formula  system  functional  remark  initial-state O 1s binding-energy shift (relative to its element's mean in the defect-free film) [eV]  initial-state O 1s binding-energy shift (relative to the same atom without the defect) [eV]
amorphous InGaZnO4  O atom (bonded to 2 Ga and 1 Zn; 2.59 Å from the defect) at interstitial H (charge -1; as H on metal; nearest metals In at 1.9 Å, In at 2.2 Å, Ga at 2.6 Å, Ga at 2.6 Å and Zn at 2.8 Å)  r2SCAN  not checked against measurements; a learned potential made the glass; usually not the lowest form at this charge; without the cell's charged background, about 0.2 eV higher per unit of positive charge; with the core hole its sign may differ  0.34  -0.13